DFT results

r²SCAN+rVV10 predicts that monoclinic K₂Pb₂USe₆ in #12 has a distance to the next valence band of 0.33 eV.
r²SCAN+rVV10 predicts that CsRb2LiBr4 in Cmcm has a distance to the next valence band of 0.00 eV.
r²SCAN+rVV10 gives KNaTiS3 in Cmcm a distance to the next valence band of 0.09 eV.
r²SCAN+rVV10 predicts that hexagonal BaPdTe in #194 has a distance to the next valence band of 0.00 eV.
r²SCAN gives LaTaN3 in C2/m a distance to the next valence band of 1.09 eV.
r²SCAN+rVV10 predicts that monoclinic C₁₀H₁₀CdCl₂N₂ in #14 has a distance to the next valence band of 0.00 eV.
r²SCAN predicts that orthorhombic La₃BO₃N₂ in #62 has a distance to the next valence band of 0.00 eV.
r²SCAN+rVV10 predicts that monoclinic CsRbTiTe₃ in #12 has a distance to the next valence band of 0.09 eV.
r²SCAN predicts that Na4Y3ScS8 in R-3m has a distance to the next valence band of 0.00 eV.
r²SCAN predicts that LaGeBO5 in P31 has a distance to the next valence band of 0.38 eV.
r²SCAN+rVV10 gives monoclinic C₆H₁₄N₄O₈S₂ in #9 a distance to the next valence band of 0.01 eV.
r²SCAN+rVV10 predicts that C14H9Cl2NO5 in P-1 has a distance to the next valence band of 0.00 eV.
r²SCAN+rVV10 gives rhombohedral BiInS₂ in #160 a distance to the next valence band of 1.87 eV.
r²SCAN predicts that PmSmHo2N4 in P2/m has a distance to the next valence band of 0.00 eV.
r²SCAN gives α-SrGe(PO₄)₂ a distance to the next valence band of 0.00 eV.
r²SCAN gives Na2PbZnF8 in Cmmm a distance to the next valence band of 0.36 eV.
r²SCAN+rVV10 predicts that monoclinic C₆H₉BBr₃P in #14 has a distance to the next valence band of 0.00 eV.
r²SCAN predicts that orthorhombic Ag₂ZnSiS₄ in #31 has a distance to the next valence band of 0.08 eV.
r²SCAN predicts that rhombohedral Na₄Pm₃ErS₈ in #166 has a distance to the next valence band of 0.00 eV.
r²SCAN+rVV10 predicts that rhombohedral Mg₃HgCl₈ in #166 has a distance to the next valence band of 0.00 eV.
r²SCAN+rVV10 predicts that orthorhombic Sr₂ZnSnSe₅ in #36 has a distance to the next valence band of 0.11 eV.
r²SCAN gives CsY(NH2)4 in C2/c a distance to the next valence band of 0.00 eV.
r²SCAN predicts that monoclinic Rb₂SmTmO₄ in #10 has a distance to the next valence band of 0.00 eV.
r²SCAN+rVV10 gives trigonal LiAgBr₂ in #156 a distance to the next valence band of 0.00 eV.
r²SCAN+rVV10 predicts that trigonal CsYSnBr₆ in #149 has a distance to the next valence band of 1.20 eV.
r²SCAN+rVV10 predicts that monoclinic C₅HBrClN₃S in #14 has a distance to the next valence band of 0.00 eV.
r²SCAN+rVV10 predicts that monoclinic C₆H₁₀Cl₆O₂ in #14 has a distance to the next valence band of 0.00 eV.
r²SCAN predicts that monoclinic K₃PmDy₂O₆ in #12 has a distance to the next valence band of 0.00 eV.
r²SCAN gives tetragonal RbK₂TcO₄ in #121 a distance to the next valence band of 2.46 eV.
r²SCAN+rVV10 gives BaAgTeCl in P4/nmm a distance to the next valence band of 0.00 eV.
r²SCAN+rVV10 predicts that KSc(C2O4)2·2H2O in P6222 has a distance to the next valence band of 0.00 eV.
r²SCAN+rVV10 gives NH4InBr4 in I41/a a distance to the next valence band of 0.00 eV.